Calculated properties

Ba2Zn7Ga (P-4m2); DFT (PBEsol); theoretical bandgap energy: 0.0 eV
SbNbO4 (Cmc2_1); mBJ; theoretical bandgap energy: 2.6 eV; vs experiment: SbNbO4 (Pna21): band gap 3.1 eV (powder)
MgAu4Sb2 (P42/mnm); hybrid DFT (HSE06); theoretical bandgap energy: 0.0 eV
GeBi2Te4 (R-3m), R-3m chemical order, 40% hetero-pairs; hybrid DFT (HSE06); theoretical bandgap energy: 1.0 eV; vs experiment: GeBi2Te4 (R-3m): band gap 0.2 eV (0 K)
Sc2GeO4 (R-3m); DFT-LDA; theoretical bandgap energy: 2.1 eV
Mn3Al2B2 (Cmmm), spin-unpolarized; vdW-DF-cx; theoretical bandgap energy: 0.0 eV
TiPt2S2Se4 (P3m1), external pressure of 1.5 GPa; HSE06+D3(BJ); theoretical bandgap energy: 0.0 eV
LaZnGa (Imma); HISS+SOC; theoretical bandgap energy: 0.0 eV